DFT results

* MgYScHfO6 in R3: r²SCAN+rVV10 calculated electronic band gap 5.1 eV
* TaNiSi in F-43m, at 10 GPa: DFT-r2SCAN room-temperature resistivity 72 micro-ohm cm